Calculated properties

Compound & Symmetry & System & Functional & Remark & Result \\
\hline
intermetallic YScIr & Pnma, #62 & (001) surface plane, 17.1 Å film & r2SCAN+rVV10 & - & electron work function 3.14 eV \\
rhodium nickel selenide (RhNi₃Se₈) & P3̄m1, #164 & 2D slab, 2 layers & r2SCAN-L & - & density of states within about 0.2 eV of the Fermi energy 0.332 states/eV per atom \\
YTeO & Cmce & - & GGA-PBEsol & - & density of states within about 0.4 eV of the Fermi energy 0.218 states/eV per atom \\
Mg₂O₄Si & Cmc2₁, #36 & point defect Mo_{Si}, 1 in 6 & WC & doubtful: it includes the strain energy of another functional's geometry & substitutional energy 3.68 eV \\
tetragonal SrTiO3 & I4/mcm & Ba substituting for Ti, 1 in 8 & r²SCAN & - & cell parameter a 5.583 angstrom; unit-cell parameter c 8.179 angstrom; ⟨d_NN⟩ (dopant site, 6-fold coordination) 2.345 angstrom; ΔV/V (per-atom volumes) 6.959 % \\
AlIn4P2Sb3 & Cm & - & LDA & doubtful: it includes the strain energy of another functional's geometry & ΔE_f -0.13 eV/atom \\
TiW2Mn & F-43m & - & HSE & - & calculated energy band gap 0.00 eV \\
intermetallic HfIrSn & - & thin film exposing the (110) face, about 9 Å thick, with Ru for the outermost Ir & HISS+SOC & - & calculated energy band gap 0.00 eV \\
C₈Nb₂Si₃W₃ & P3m1, #156 & - & GGA-PBEsol & - & bulk modulus B_0 219 GPa \\
intermetallic AuCu₂Sn₃ & R3̄, #148 & (112̄0) surface plane, 7.3 Å film & HSE & - & electron work function 4.23 eV \\
intermetallic RhAl₂ & I4/mmm, #139 & - & r²SCAN & - & density of states within about 0.4 eV of the Fermi energy 0.306 states/eV per atom \\
barium silver silicide (BaAgSi) & P6₃/mmc, #194 & (112̄0) surface plane, 10.9 Å film & GGA-PBEsol & - & electron work function 3.22 eV \\
barium rhodium bismuth oxide (BaRhBiO₆) & P312, #149 & (112̄0) surface plane, 8.1 Å film & SevenNet-l3i5 (machine-learned potential) & - & surface energy 0.71 J m⁻² \\
PtSTe & Pm & P substituting for Te (site 1 of 4), 1 in 8 & HSE06+D3(BJ) & - & density of states within about 0.4 eV of the Fermi energy 0.150 states/eV per atom \\
silver vanadium oxide (AgVO₃) & P1, #1 & point defect Zn_{Ag} (site 2 of 4), 1 in 8 & r²SCAN & - & cell spin magnetic moment 1 μB; largest atomic spin magnetic moment 0.663 μB \\
Ti12AgZn3 & P4/mmm & Sn substituting for Zn (site 2 of 2), 1 in 6 & r²SCAN & - & density of states within about 0.4 eV of the Fermi energy 1.204 states/eV per atom \\
lithium niobite (LiNbO₂) & - & point defect Ag_{Nb}, 1 in 8 & AM05 & doubtful: it includes the strain energy of another functional's geometry & substitutional energy 6.40 eV \\
Mo₃NbS₄Se₄ & - & 2D slab & r²SCAN & - & electron work function 5.76 eV \\
Hf8Al & I4/mmm & (100) surface, 9.4 Å film & r²SCAN & - & electron work function 3.43 eV \\
intermetallic VCr₃ & Cmcm, #63 & (001) surface plane, 8.1 Å film & HSE & - & electron work function 4.93 eV \\
scandium copper tin sulfide (ScCuSnS₃) & Cmc2₁, #36 & (110) surface plane, 10.8 Å film & HSE12 & - & E_vac − E_CBM 3.29 eV \\
antifluorite CMg₂ & - & - & HSE12s & - & calculated energy band gap 1.35 eV \\
intermetallic Ti₂Pd₃ & Cmcm, #63 & (100) surface plane, 21.1 Å film & HSE & - & calculated energy band gap 0.00 eV \\
potassium gadolinium telluride (KGdTe₂) & R3̄m, #166 & neutral point defect Hᵢ, 28-atom cell & TASK & doubtful: the run may have ended in a false, metastable or unconverged electronic or spin state & cell spin magnetic moment 50 μB \\